First-principles data

Q: What does PET-OMat-S (machine-learned potential) give for a (10-10)-oriented MgCu3Ga2 surface in P63/mmc (7.2 Å film)?
A: The surface energy is 1.14 J/m^2.

Q: What does PET-OMAD-S (machine-learned potential) give for Hf2ZrN4 in Cmcm?
A: The bulk modulus B_0 is 243 GPa.

Task: estimate the HSE06 result for a (110)-oriented Na3LiWO5 surface in P-1 (8.7 Å film).
Answer: electron affinity 0.93 eV

Q: What does r²SCAN give for a neutral Cr-on-Ti antisite in Ti2CrCN2 in Immm (30-atom cell)?
A: The average DOS within approximately ±0.4 eV of the Fermi level is 0.228 states/eV per atom, the spin polarization P close to the Fermi level is -27.72 %, the net spin magnetisation per cell is 14.28 μB and the largest on-site spin moment is 2.343 μB.

Q: What does HSE06 give for Pb substituting for Sn (PbSn) in D019 Ti3Sn in P63/mmc (1 in 6)?
A: The average DOS within approximately ±0.4 eV of the Fermi level is 0.788 states/eV per atom.

Task: estimate the r²SCAN result for Te substituting for P (TeP) (site 1 of 2) in In2NP in P3m1 (1 in 8).
Answer: substitution energy 0.52 eV

Q: What does HSE06 give for a (100)-oriented GeSiCSn surface in Pmm2 (5.4 Å film)?
A: The average DOS within approximately ±0.2 eV of the Fermi level is 0.339 states/eV per atom.

Q: What does HSE06 give for a (110) film of Pd8Te (about 12 Å thick, with Pt for the outermost Pd)?
A: The electron work function is 5.66 eV.

Q: What does r2SCAN+rVV10 give for a neutral Sb vacancy (site 3 of 5) in Ga4AlSb5 in Cm (30-atom cell)?
A: The calculated E_gap (HOMO-LUMO) is 0.000 eV.

Q: What does r2SCAN+SOC give for a neutral interstitial B atom (B_i) in La8SnSb3Te4 in R-3m (32-atom cell, from the pure elements) (remark: doubtful: it includes the strain energy of another functional's geometry)?
A: The ΔE_f is 2.23 eV.

Task: estimate the r²SCAN result for a neutral N vacancy (site 2 of 2) in Zr3Mo3N4 in R32 (40-atom cell).
Answer: mean outward displacement of first-shell atoms from the defect site 0.034 Å and maximum host-atom displacement 0.132 Å

Q: What does r²SCAN give for a (100)-oriented Cs3AuGe4 surface in Pmmn (14.2 Å film)?
A: The surface energy is 0.30 J/m^2.

Q: What does PBEsol give for Te substituting for S (next to 3 Zr) in a sheet of HfZr3S8 (1 in 24)?
A: The E_vac − E_VBM is 6.12 eV.

Task: estimate the PBEsol+DMFT result for Zn substituting for Al (ZnAl) in NbCo4Al in F-43m (1 in 4).
Answer: largest long-lived d-shell local moment in the paramagnetic state 0.324 μB and maximum equal-time d-shell moment 1.756 μB

Task: estimate the MS1 result for the (101) surface of NbCrN in P4/nmm (11.1 Å film).
Answer: calculated electronic band gap 0.00 eV

Q: What does rev-vdW-DF2 give for HfPtSe3Te in Pm?
A: The average DOS within approximately ±0.4 eV of the Fermi level is 0.207 states/eV per atom.

Task: estimate the HSEsol result for a (10-10)-oriented NaIrS2 surface in P-3m1 (9.4 Å film).
Answer: E_vac − E_VBM 5.08 eV

Task: estimate the r²SCAN result for ordered LaInZnTe0.5Se2.5 in Pm.
Answer: bulk modulus B_0 20 GPa

Task: estimate the HSE06 result for MgScCuZn in F-43m.
Answer: calculated electronic band gap 0.00 eV

Task: estimate the MACE-MPA-0 (machine-learned potential) result for Ba3Ca3As4P2 in R32.
Answer: G_H 20.93 GPa, aggregate Young's modulus Y (VRH) 52.93 GPa, frequency of the highest optical mode at Γ in the computed cell 204.7 1/cm, ΔE_mix vs. P-6m2 BaCaAs2 and P-6m2 BaCaP2 13.13 meV per atom, Hill-averaged Poisson ratio 0.264 and polycrystalline longitudinal sound velocity 4.023 km/s

Task: estimate the HSE12s result for a (110)-oriented ordered W0.625Mo0.375 surface in P4/mmm (11.1 Å film).
Answer: calculated electronic band gap 0.00 eV

Q: What does LDA give for ordered Ba0.25Sr0.25Ca0.5Te2 in P422 (remark: doubtful: it includes the strain energy of another functional's geometry)?
A: The ΔE_mix vs. P4/nbm BaCaTe4 and P4/nbm SrCaTe4 is 2.257 meV per atom.

Task: estimate the optB86b-vdW result for a neutral interstitial H atom (H_i) in CsRbHgF6 in P3m1 (27-atom cell) (remark: doubtful: the cells may differ in a second way, such as a distortion that only some of them made, so their differences needn't come from the stated change).
Answer: average DOS within approximately ±0.4 eV of the Fermi level 0.552 states/eV per atom

Q: What does PBEsol give for MgZrTiO5 in C2/m?
A: The formation energy per atom is -3.20 eV per atom.

Q: What does LDA give for ordered Sc0.5In0.5N in Pmma (remark: doubtful: it includes the strain energy of another functional's geometry)?
A: The formation energy per atom is -1.12 eV per atom.

Q: What does PBEsol+U give for Cu substituting for V in α-V2O5 in Pmmn (1 in 8)?
A: The net spin magnetisation per cell is 2 μB and the largest on-site spin moment is 1.569 μB.

Task: estimate the PBEsol result for Mg substituting for Sr (MgSr) in BaSrPtZn in R3m (1 in 7).
Answer: substitution energy 0.70 eV

Q: What does MACE-MPA-0 (machine-learned potential) give for a (100)-oriented Sc4RuCo surface in I422 (15.6 Å film)?
A: The surface energy is 1.13 J/m^2.

Task: estimate the PBEsol result for a neutral Pt vacancy defect (VPt) (site 4 of 5) in MnPt14Pd in P4/mmm (32-atom cell, from the pure elements).
Answer: ΔE_f 1.33 eV

Q: What does r²SCAN give for a neutral Mn-on-Ni antisite in Ca3MnNiO6 in R-3c (44-atom cell) (remark: not the ground state)?
A: The net spin magnetisation per cell is 23 μB and the largest on-site spin moment is 4.293 μB.

Q: What does optB88-vdW give for Rh substituting for Co (RhCo) in L12 CoPt3 (1 in 8) (remark: doubtful)?
A: The net spin magnetisation per cell is 19.97 μB.

Q: What does HSEsol give for Hg2ZnSTe2 in I-4m2?
A: The calculated electronic band gap is 0.43 eV.